First-principles data

Crystal	Symmetry	Method	Result
CuAlSnSe4	Imma	r²SCAN	ΔHf -0.60 eV/atom
Hg₂(HF₂)F₃	No. 63	r²SCAN	calculated minimum direct band gap 2.19 eV; calculated band gap in the presence of spin-orbit coupling 1.46 eV